Crystal  Symmetry  System  Theory  Remark  Result
thermal-mode ALD Mo on Mo(111) (precursor: MoO2I2, co-reactant: Al(CH3)3)  -  doses: 10 Pa for 2 s then 100 Pa for 10 s, with 5 s purges  a mean-field microkinetic model on rev-vdW-DF2 (worse than guessing on published processes)  this model missed its lab check; a real surface may go on oxidising; saturation is unsure, as dense layers rebuild the surface; by-products leave only because the model's crowding weakens their binding; self-limited growth, with solid C favoured; the precursor alone deposits more if its residues can form a compound  net per-cycle Mo growth at 300 °C 1.6 atoms/nm²
IrSi  Pnma  Nb migration by the interstitial mechanism, axes b < a < c  optB86b-vdW on r2SCAN geometries  not checked against measurements  Em along [010] 1.62 eV; activation energy for migration in three dimensions 1.86 eV; solution energy at the highest saddle point, relative to bulk Nb 3.64 eV; energy of the true interstitial relative to the lowest-energy configuration, in which it occupies a host site 0.93 eV; Em for the direct interstitial mechanism, solute never residing on a host site 0.68 eV
Al1 Sb1  #216  Cd_Al at the Sb core of the 30° Shockley partial dislocation, Burgers vector 1/6⟨112⟩, line along ⟨110⟩, glide plane (111), core structure: glide set, with its core atoms paired along the line, one defect per 17.5 Å of line  r2SCAN  -  shortest interatomic distance to Cd at the core in charge state -1 2.79 angstrom; Löwdin charge on Cd at the dislocation core in charge state -1 1.19 e; distance of the lowest-energy site from the dislocation core centre, charge state -1 2.4 angstrom; excess Voronoi volume of its most stable site in the clean dislocation core, for charge state -1 6.5 %
CoSi2(111) (bare, Si-Co-Si termination)  -  reacted InMe3 (split into CH3In (on Co and Si), CH3 (on Co and Si) and CH3 (on Si)), adsorption density 0.91 nm⁻²  r2SCAN on r2SCAN+rVV10 geometries  other products may be lower  Φ (with adsorbate) 4.34 eV
near-interfacial O_i defect in an a-HfO2/a-InGa3Zn2O8 stack  -  d = 0.3 Å into a-InGa3Zn2O8 (interface 1), coordination 1 O + 2 Zn for charge +1 and 2 Hf + 2 Zn for charge -2  HSE06  one site in one model; a metastable level; the glass itself may hold the carrier; includes a wider rearrangement of the stack; this method missed its lab check  Et − Ev (0/-1), a-InGa3Zn2O8 2.34 eV; depth of the (0/-1) defect level below the conduction band edge of amorphous InGa3Zn2O8 0.52 eV; Et − Ev (0/-1), a-HfO2 1.79 eV; depth of the (0/-1) defect level below the conduction band edge of amorphous HfO2 3.77 eV
Al1 As4 In3  #215  Be_Al center, ordered alloy  r2SCAN+rVV10  -  Bader charge of the Be atom in charge state -1 1.58 e
CH3CH2OH* on Ru(0001) bearing 1.9 pre-adsorbed 1,3-cyclohexadiene (chd) molecules per nm²  -  1.59 nm² cell, chd: 1,3-cyclohexadiene  optB88-vdW//rev-vdW-DF2  the same calculation in rev-vdW-DF2 missed its lab check on clean surfaces; the clean surface's cell may differ in width  coverage-induced change in adsorption energy from the clean surface (positive if weaker) 0.05 eV
diamond-cubic Ge  -  (H_i + C_Ge) complex, at the measured lattice, charge 0, spin 1/2, about C3v symmetry, nucleus: H with 1 C at 1.11 Å, part of the defect, 2.17 Å from the atom with the most spin  HSE06  -  weakest principal component of the ¹H hyperfine interaction 12.8 MHz; middle principal ¹H HFC value by magnitude -42.6 MHz; largest-magnitude principal value of the ¹H hyperfine tensor -42.6 MHz
monoclinic ZrO2  P21/c  Al on Zr's site next to Y on Zr's site, charge -1, spin 1/2, about C1 symmetry, nucleus: Zr with 7 O at 2.03 to 2.35 Å, 2.17 Å from the atom with the most spin  PBEsol on HSE06 geometries  this charge is never the stable one  quadrupolar coupling constant of ⁹¹Zr -36.3 MHz; local spin population from Voronoi analysis -0.013 electrons
non-crystalline In–Ga–Zn oxide with [In]:[Ga]:[Zn] = 1:1:2  -  Zn atom (neighbours O at 1.92, 1.95, 2.02 and 2.17 Å; nearest metal Ga at 2.75 Å; 2.46 Å from the defect) at interstitial H (charge +1; as a hydroxyl; nearest metals Zn at 2.5 Å, Zn at 2.5 Å, In at 2.7 Å, In at 2.7 Å and In at 2.7 Å)  HSE06 ΔSCF on r2SCAN geometries  not checked against measurements; a learned potential made the glass; includes a lasting rearrangement of the glass; without the cell's charged background, about 0.2 eV higher per unit of positive charge  Zn 2p BE shift vs. mean Zn BE of the defect-free film 0.01 eV
C_i near SiO2/4H-SiC on the polar (0001) and (0001̄) faces (model 3)  -  4.9 Å inside the a-SiO2 layer from interface 1, the (0001) Si face of 4H-SiC, (1 O, 1 Si) bonding in the +2 charge state, (1 O, 2 Si) in the -1 charge state  HISS  one site in one model; includes a wider rearrangement of the stack; the defect moves or rebonds away from this site; not converged with the cell's size; its depth differs with its charge; the same calculation in HSE06 missed its lab check  thermodynamic transition level ε(+2/0) relative to the 4H-SiC valence band maximum 0.59 eV
YAG (Y3Al5O12)  #230  Se_O center  DD-RSH-CAM  the host's gap may be too wide  (4+/2+) level relative to the valence band maximum 3.17 eV; (4+/2+) level's depth below the conduction band minimum 4.91 eV; (2+/0) level relative to the valence band maximum 3.32 eV; (2+/0) level's depth below the conduction band minimum 4.76 eV
alpha-quartz SiO2  -  (O_i + Zr_Si) complex, spin magnetic moments of 2 and 1 μB in charge states +2 and +1, respectively  HSE06  it has rearranged away from the named sites; one vibration describes it poorly; such values missed their lab check  accepting-mode phonon energy ħΩ for charge state +2, along the +2/+1 configuration coordinate 28 meV; Huang–Rhys factor in charge state +1, starting from the geometry of charge state +2 52; accepting-mode phonon energy ħΩ for charge state +1, along the +2/+1 configuration coordinate 33 meV
Ir(111), with a quarter layer of O in fcc hollows (2×2)  -  O atom (bonded to C; O-C 1.14 Å; one of 4 alike) of intact adsorbed dicobalt hexacarbonyl tert-butylacetylene, coverage 0.98 per nm²  RPBE ΔSCF on r2SCAN+rVV10 geometries  not checked against measurements; at best metastable, as a reacted form is lower; a charge-transfer final state, so the main line may lie higher  ΔEB(O 1s) + Φ(adsorbate-free surface), relative to gaseous Co2(CO)6(HC≡CtBu), O bonded to C -1.03 eV
elementary step CHCF2* + * → CCF2* + H* on Rh(100)  -  -  harmonic transition-state theory on r2SCAN+rVV10//rev-vdW-DF2  the same calculation in rev-vdW-DF2 missed its lab check on barriers  log10 of the forward rate constant in s⁻¹ at 200 °C 10.9; log10 of the forward rate constant in s⁻¹ at 300 °C 11.4; log10 of the forward rate constant in s⁻¹ at 400 °C 11.7; log10(k_rev/s⁻¹) at 300 °C, per site at unit coverages 5.4
P6_3mc InN with a substitutional Se_N concentration of 4.5×10²⁰ cm⁻³ (1.39% of N sites)  -  periodically repeated neutral dopants, lattice constants fixed at the undoped r2SCAN values, no SOC  LAK on r2SCAN geometries  not checked against measurements  EF − E_CBM of the pure host at equal electron concentration with a homogeneous compensating background charge 1.181 eV
Ti3AlC(001)/a-HfO2/Ti3AlC(001) stack  -  Al atom (bonded to 1 C at 2.17 Å, 5 Ti at 2.90 to 3.06 Å and 1 Hf at 3.33 Å; bonded to the added C; in the electrode's outer plane) at C on O's site (0.4 Å outside the electrode's outer plane) in a stack  r2SCAN ΔSCF  atoms' shifts narrowly missed their lab check; one small model of the interface; includes a wider rearrangement of the stack; atoms move off their sites; the stack's own moments are left out  Al 2p CEBE (zero at EF, scale calibrated to one measured line) 72.60 eV
cubic Y2O3  -  Cu_Y center, 6-fold O-coordinated Y site, mean distance 2.28 Å, total magnetic moment 1 μB for q = -1 and 0 μB for q = -2  HSE06 + one-dimensional multiphonon theory  it has rearranged away from the named sites; depends on where the coupling is taken; such values missed their lab check badly, and real capture can be far faster  direct non-radiative multiphonon capture cross-section for electrons at 300 K, defect initially in charge state -1 4e-17 cm²; direct non-radiative multiphonon capture cross-section for electrons at 150 K, defect initially in charge state -1 6.4e-18 cm²; direct non-radiative multiphonon capture cross-section for electrons at 450 K, defect initially in charge state -1 1.1e-16 cm²; electron trapping coefficient at 300 K via direct multiphonon emission, trap charge state -1 prior to capture 6.5e-10 cm³/s; Ea of the electron capture cross section around 300 K, defect initially in charge state -1 0.07 eV
a single Rh adatom on bare InP(110)  -  including any reaction with the surface  r2SCAN+rVV10  this method missed its lab check; it reacts with the surface, and a lower structure may well be missing  −E_ads, relative to the free atom (positive for stable adsorption) 4.81 eV
Si(100)-(2×1) where each dimer bears one NH2 on one atom and one H on the other, the NH2 all on the same side of the row  -  recoil ejection of H from the surface, 3.684 eV H recoil perpendicular to and away from the surface, site 0.89 Å below the outermost atom, 1 H–Si surface bond, cell area 1.18 nm², 0 K, one run  r2SCAN molecular dynamics  -  F_restoring on H at t = 2.14 fs 2.77 eV/Å; F_restoring on H at t = 4.89 fs 2.27 eV/Å; F_restoring on H at t = 8.94 fs 0.84 eV/Å; F_restoring on H at t = 14.64 fs 0.37 eV/Å
amorphous Ga-Zn oxide (Ga:Zn = 1:1)  -  Ga atom (bonded to 4 O; 3.14 Å from the defect) at interstitial H (charge -1; as H on metal; nearest metals Zn at 1.7 Å, Zn at 1.8 Å, Ga at 3.0 Å, Ga at 3.1 Å and Ga at 3.1 Å)  LAK on r2SCAN geometries  such values missed their lab check; a learned potential made the glass; usually not the lowest form at this charge; the sign means little, as η is near 1  C_Q(⁷¹Ga) -18.8 MHz
Si–N bond scission by N(CH3)4⁺/OH⁻ in water for the Si(NHSiH3)F2-NHSiH3 cluster model of silicon nitride  -  extra explicit H2O: 3, etchant: 1 mol/L, preassociated, mechanism: associative  PBE0-D3(BJ)/SMD//B3LYP-D4  this method missed its lab check; in ωB97M-V/SMD it lies below a neighboring minimum, so is no barrier from that side  Gibbs free energy change from the isolated reactants to the third transition state (coupled Si-N cleavage and H transfer) at 25 °C -6.8 kJ mol⁻¹
wurtzite GaN  -  (Mg_Ga + B_Ga) complex, charge 0, spin 1/2, about C1 symmetry, nucleus: Ga with 4 N at 1.93 to 1.96 Å, 3.5 Å from the atom with the most spin  r2SCAN on HSE06 geometries  -  nuclear quadrupole coupling constant (NQCC) of gallium-69 3.77 MHz; local spin population from Voronoi analysis -0.002 electrons
indium zinc oxide (amorphous, 2 In per 1 Zn)  -  O atom (bonded to 4 In; 2.64 Å from the defect) at an O vacancy holding one H (charge +1; as H on metal; the missing O was bonded to 3 In and 1 Zn; nearest metals Zn at 2.0 Å, In at 2.1 Å, In at 2.2 Å, In at 2.8 Å and In at 3.5 Å)  HSE06 on r2SCAN geometries  such values missed their lab check; a learned potential made the glass; the sign means little, as η is near 1  ¹⁷O QCC (C_Q) -2.47 MHz